Computed values

r2SCAN run on GeRu2O6 (Immm) finished: magnetic moment = 0.00 μ_B/atom
r2SCAN run on TiFe2 (I4/mmm) finished: magnetic moment = 1.18 μ_B/atom